First-principles data

Q: What does r2SCAN+rVV10 give for the (11-1) surface of GeNTe in C2/m, monoclinic (terminated by Te over Ge)?
A: The average surface stress (fxx + fyy)/2 (positive in tension) is 0.2 N/m.

Q: What does r2SCAN give for the (10-11) surface of KAsF6 (potassium hexafluoroarsenate(V)) in R-3m, rhombohedral (terminated by a half-occupied layer of K over 2 F)?
A: The average surface stress (fxx + fyy)/2 (positive in tension) is -0.3 N/m.